DFT results

[PET-MAD-S 1.6 (machine-learned potential)] monoclinic lanthanum thallium telluride LaTl5Te4 (C2/m, no. 12) (remark: without LO-TO splitting): maximum zone-center phonon frequency (no LO-TO splitting) = 122 cm-1
[PET-OMat-S (machine-learned potential)] NiAl3 (Pmmm), Cu substituting for Ni, 1 in 8: substitution energy E_sub = 0.90 eV
[DFT-PBEsol] SrSnS2 (P21/m), (010) surface, 6.2 Å film: surface energy σ = 0.72 J m-2
[PET-OMat-S (machine-learned potential)] monoclinic ordered AlP0.8Sb0.2 (010) surface (Cm, no. 8), 5.9 Å thick film: surface energy σ = 0.79 J m-2
[DD-PBE0] triclinic In2SiO5 (P-1, no. 2), gallium atom occupying an indium lattice site (site 4 of 4), 1/8 substitution: computed largest Eg near the Fermi energy = 5.351 eV, computed energy gap between occupied and unoccupied states = 5.351 eV
[PET-OMat-S+D3(BJ) (machine-learned potential)] tetradymite-type Bi2Te2Se, iodine atom occupying a tellurium lattice site, 1/14 substitution: substitution energy E_sub = -0.35 eV
[r2SCAN+D4] CaMgGa3 (I-4m2), (100) surface, 8.5 Å film: surface energy σ = 1.02 J m-2
[DFT-PBEsol] Nb8Pt, (110) film, about 14 Å thick, with Ta for the outermost Nb: density of states N(E) averaged over approximately EF ± 0.2 eV = 0.948 states/eV per atom
[DFT-PBEsol] cubic Ni (110) surface (Fm-3m, no. 225), 3.7 Å thick film: work function = 4.58 eV [experiment: work function = 5.04 eV (fcc, single crystal, (110) face, photoemission)]
[DFT-r2SCAN] tetragonal ordered CdS0.5Te0.5 (I-42d, no. 122): computed energy gap = 1.17 eV
[DFT-HSE06] platinum copper antimonide Pt6Cu5Sb, (001) film, film thickness ~12 Å, plane indexed on the ordered lattice, Ni replacing the outermost Cu atoms (remark: doubtful): work function = 4.88 eV
[DFT-HSE06] monoclinic Ta-W-Mo compound Ta2W3Mo2 (C2/m, no. 12): density of states N(E) averaged over approximately EF ± 0.4 eV = 0.431 states/eV per atom
[DFT-r2SCAN] orthorhombic Hf-Au-Zn compound Hf2Au8Zn (001) surface (Immm, no. 71), 6.3 Å thick film: surface energy σ = 1.37 J m-2
[DFT-PBEsol] monoclinic LaNa2SbTe2S2 (P2/m, no. 10) (remark: doubtful: the cell and its end members may not have kept one structure): energy relative to the composition-weighted average of Na2LaSbTe4 and Na2LaSbS4 in their P2/m forms = 22.84 meV/atom
[DFT (LDA)] orthorhombic rubidium uranium gold selenide RbUAuSe3 (110) surface (Cmcm, no. 63), 4.0 Å thick film (remark: doubtful: it includes the strain energy of another functional's geometry): surface energy σ = 0.71 J m-2
[DFT-PBEsol] monoclinic calcium vanadium oxide CaV2O6 (001) surface (C2/c, no. 15), 8.3 Å thick film: E_vac − E_CBM = 4.26 eV
[DFT-HSE06] ScRuSi (P-62m), Ga substituting for Si (9-fold site), 1 in 9: substitution energy E_sub = 0.59 eV
[DFT-r2SCAN] In2BiSbO8 (Immm): mean bond length at the Sb site for 6-fold coordination = 2.009 angstrom
[DFT-PBEsol] trigonal Gd-Pd-In compound GdPdIn (P31m, no. 157), neutral vacant indium site, 27-atom supercell: average outward relaxation of the first-neighbor shell around the defect = -0.019 angstrom, maximum host-atom displacement = 0.172 angstrom
[RS-DDH] InGaAl2O6 (R3m), Pb substituting for In, 1 in 4 (remark: doubtful): M_tot per cell = 0.500 Bohr magnetons, largest single-site spin moment (m_max) = 0.151 Bohr magnetons
[PET-OMat-S (machine-learned potential)] LaYMn2Al6 (Fm-3m): polycrystalline shear wave velocity = 3.448 km/s, elastic Debye temperature θD = 424.4 K
[WC] tetragonal Au-Zn-Ga compound AuZn4Ga (P4/mmm, no. 123), silicon atom occupying a gallium lattice site, 1/4 substitution: density of states N(E) averaged over approximately EF ± 0.4 eV = 0.219 states/eV per atom
[DFT-HSE06] rhombohedral barium tungsten oxide Ba3W2O9 (R-3c, no. 167), magnesium atom occupying a tungsten lattice site, 1/4 substitution: substitution energy E_sub = 9.43 eV
[HISS] LiScNiSi (F-43m): computed largest Eg near the Fermi energy = 0.959 eV, computed energy gap between occupied and unoccupied states = 0.959 eV
[BEEF-vdW] Y2Ru2BSi2 (C2/m), Ga substituting for B, 1 in 4: density of states N(E) averaged over approximately EF ± 0.4 eV = 0.463 states/eV per atom
[DFT-PBEsol] tetragonal Y-Lu-Ru-Ni compound Y5LuRu4Ni2 (I4/mmm, no. 139): volume per atom = 18.6 Å³ per atom
[DFT-r2SCAN] orthorhombic zirconium iron silicide Zr3Fe2Si3 (Cmcm, no. 63), germanium atom occupying a silicon lattice site (next to 2 Fe and 7 Zr), 1/18 substitution: cell length a = 3.850 angstrom, b-axis lattice constant = 10.00 angstrom, lattice constant c = 12.96 angstrom, ⟨dNN⟩ (dopant site, 9-fold coordination) = 2.751 angstrom, atomic volume change ΔΩ/Ω0 = 0.225 %
[r2SCAN+SOC] tetragonal hafnium zirconium niobium nitride Hf2ZrNbN4 (100) surface (I-4m2, no. 119), 11.2 Å thick film (remark: doubtful: it includes the strain energy of another functional's geometry): surface energy σ = 1.52 J m-2
[DFT-PBEsol] B1 HoSb: formation energy per atom = -0.90 eV/atom
[WC] Ti4GaSiC2 (P-6m2), Hg substituting for Ga, 1 in 4 (remark: doubtful: it includes the strain energy of another functional's geometry): substitution energy E_sub = 0.41 eV
[DFT-HSE06] NaCl-type SnSe, arsenic atom occupying a selenium lattice site, 1/16 substitution: computed energy gap between occupied and unoccupied states = 0.000 eV
[MACE-MPA-0+D3(BJ) (machine-learned potential)] Zn8SSe4Te3 (Pm), neutral Zn vacancy (site 6 of 8), 32-atom cell, from the pure elements: defect formation energy = 2.51 eV